Simulation summary

[optB88-vdW] strontium tungstate (SrWO4) (space group Cmc21), (110) slab, slab thickness = 11.2 Å (remark: doubtful: the cells may differ in a second way, such as a distortion that only some of them made, so their differences needn't come from the stated change): theoretical smallest direct gap = 3.327 eV
[hybrid DFT (HSE06)] In2GeSiO7 (space group Cm), Ti-on-In substitution (Ti_In), 1 of 6 replaced (remark: doubtful: it includes the strain energy of another functional's geometry): substitution energy = -3.52 eV
[PBEsol+DMFT] Fe3CoPtNi3 (space group Fmmm), Cu substituting for Ni (site 1 of 3), 16.7% Cu: largest lasting moment of a d shell in the paramagnet = 2.360 μB, largest instantaneous moment of a d shell = 2.655 μB
[hybrid DFT (HSE06)] La2Sc2Bi2P (space group I4/mmm): density of states within about 0.4 eV of the Fermi level = 0.671 states/eV per atom
[hybrid DFT (HSE06)] cubic indium(III) oxide, Mn-on-In substitution (Mn_In) (site 1 of 2), 1 of 16 replaced: theoretical gap between filled and empty levels = 1.787 eV, net spin moment of the cell = 4 μB, largest spin moment on one atom = 3.822 μB
[HSE12s] K2TiRuO6 (space group Fm-3m), neutral Ti vacancy, 40-atom cell: density of states within about 0.4 eV of the Fermi level = 0.188 states/eV per atom
[r²SCAN+rVV10] FeCo4PdPt5Cu (space group Pm) (remark: doubtful: it includes the strain energy of another functional's geometry): formation energy = -0.16 eV/atom
[mBEEF] MgNiO3 (space group R-3): theoretical widest gap near the Fermi level = 1.800 eV, theoretical gap between filled and empty levels = 1.800 eV
[DFT (PBEsol)] Fe4Co4Ni5 (space group I4/m), (100) surface, 13.4 Å film: mean distance to the nearest neighbour = 2.419 Å, distance between the film's outermost nuclei = 12.80 Å, shortest distance between two atoms = 2.351 Å
[DFT (r2SCAN)] Pb3SnSSe3 (space group Pmm2), neutral Pb vacancy (V_Pb) (site 1 of 3), 32-atom simulation cell (remark: doubtful): theoretical widest gap near the Fermi level = 0.385 eV
[rVV10] beta-tellurium monoiodide: hole mass (harmonic mean over directions) = 0.938 m_e
[hybrid DFT (HSE06)] SrTl2SnCl6 (space group R3), Br-on-Cl substitution (Br_Cl) (site 2 of 2), 1 of 18 replaced: substitution energy = 0.32 eV
[HISS] SnPtS2Se2 (space group Cm), 2D form, 4-layer-thick film (remark: doubtful): ionization energy = 5.10 eV
[DFT (r2SCAN)] ordered Ga1.5Al0.5NSb (space group P1), neutral Ga vacancy (V_Ga) (site 1 of 6), 32-atom simulation cell: largest shift of a host atom = 0.872 Å
[r²SCAN-L] Hg2SiS4 (space group I-42m), (101) surface, 15.1 Å film (remark: doubtful: it includes the strain energy of another functional's geometry): surface energy = 0.15 J/m2
[DFT (PBEsol)] SnGe5Se3Te2S (space group Cm) (remark: doubtful: the gap is so narrow that the bands may be inverted): mean electron effective mass = 0.19 m_e